Calculated properties

Formula; Space group; System; Functional; Remark; Cell spin magnetic moment [Bohr magnetons]; Maximum site-projected spin moment [Bohr magnetons]
trigonal GaAlAs2; P3m1; Ge_Al (site 2 of 3), 8.33% Ge; r²SCAN; doubtful: the moment doesn't fit the electron count, so bands are partly filled on this k-mesh; 0.556; 0.088
ZnO; P42/mnm; Cu substituting for Zn, 12.5% Cu; PBEsol; -; 1; 0.558
rhombohedral Al2PAs; R3m; Zn_Al (next to 3 As and 1 P), 1 in 16; PW91; doubtful: the moment doesn't fit the electron count, so bands are partly filled on this k-mesh; 0.553; 0.053
orthorhombic BaO2; Pnma; F_O (site 2 of 2), 1 in 16; PBE; -; 1; 0.138
Mg2Ti3O8; P63mc; Bi substituting for Mg (4-fold site), 1 in 4; LDA; doubtful: the moment doesn't fit the electron count, so bands are partly filled on this k-mesh; 0.840; 0.169
orthorhombic GaIn3PAs3; Amm2; neutral As_i, 32-atom cell; LDA; doubtful; 0.220; 0.036
AlGaP2; P-4m2; neutral Ga vacancy, 32-atom cell; PBE; doubtful: the moment doesn't fit the electron count, so bands are partly filled on this k-mesh; 1.889; 0.169
trigonal SiSSe; P3m1; Sb_Si, 1 in 9; PBE+D3(BJ); doubtful; 0.427; 0.048
Ge3SiO8; P2; In substituting for Ge (site 1 of 3), 1 in 6; r²SCAN; -; 1; 0.238
zinc-blende BeS; F-43m; neutral Be vacancy, 54-atom cell; r²SCAN; -; 2; 0.201
HfSiO4; I41/amd; P substituting for O, 1 in 24; r²SCAN; -; 1; 0.293
1:2 ordered perovskite Ba3MgNb2O9; -; neutral V_O (next to 2 Nb), 30-atom cell; LDA; -; 0.056; 0.016
monoclinic NaSi2N3; Cm; neutral V_Na, 36-atom cell; r2SCAN+D4; doubtful; 0.481; 0.092
ZrTiS4; P-3m1; neutral Ti vacancy, 24-atom cell; PBE+D3(BJ); doubtful: the moment doesn't fit the electron count, so bands are partly filled on this k-mesh; 1.001; 0.100
rhombohedral KBr; R-3m; Se_Br, under -2.4% of biaxial strain in the (111) plane, 1 in 16; TPSS; -; 1; 0.492
tetragonal MgMn3Te4; P-4m2; neutral V_Mn (site 1 of 2), 32-atom cell; PBEsol; -; 2.998; 4.065